Simulation summary

[RPBE//r2SCAN+rVV10] α-cristobalite SiO2(101) with 4.9 single silanols per nm², reaction O-SiMe3* + Al2Me6 → O-Al2Me5* + SiMe4 (inhibitor's displacement; following O-H* + SiMe3(NMe2) → O-SiMe3* + HNMe2; the grafted Si is bonded to one O of the surface), 1.63 nm² cell (remark: not checked against measurements): adsorption energy of the reactant before it reacts (negative values mean binding) = 0.42 eV, net reaction energy including product desorption, from separated reactants to separated products = -0.10 eV, reaction energy at the most stable site found, from separated reactants to separated products = -0.50 eV, E_rxn with the gaseous product still adsorbed, relative to the separated reactants = 0.12 eV, energy of desorption of the gaseous product = -0.23 eV
[dielectric-dependent range-separated hybrid r2SCAN] Co on W's site beside a vacancy of Se in free-standing monolayer 2H-WSe2 (remark: such values missed their lab check): (−/2−) double acceptor level above the valence band = 2.31 eV, (−/2−) double acceptor level below the conduction band = 0.27 eV, Fermi-level position of the -1/-2 charge-state transition, with the vacuum level as zero = -3.46 eV
[transition-state theory on optB88-vdW//r2SCAN+rVV10 (no better than guessing on published processes)] bare Ru(0001) compared with β-Si3N4(0001) terminated by 6.0 OH and 6.0 NH groups per nm², initial uptake of dicarbonyl(cyclopentadienyl)(ethyl)ruthenium with no inhibitor, precursor at 10 Pa (remark: r2SCAN+rVV10 missed its lab check on sticking probabilities; first steps on ideal surfaces, not a film's selectivity; the slab has a lower form; this approach missed its lab check on selectivity; uptake on Ru(0001) may be too high): log10 of the uptake rate on Ru(0001) over that on hydroxylated Si3N4 at 150 °C = 10.7, log10 of the uptake rate on Ru(0001) over that on hydroxylated Si3N4 at 250 °C = 9.6, log10 of the uptake rate on Ru(0001) over that on hydroxylated Si3N4 at 350 °C = 8.9
[PBEsol on r2SCAN geometries] 0.5 point of the 1/3[1-100] slip path on (0001) in random hcp Ru0.833Ta0.167, without segregation (remark: not checked against measurements): GSF energy = 675 mJ/m²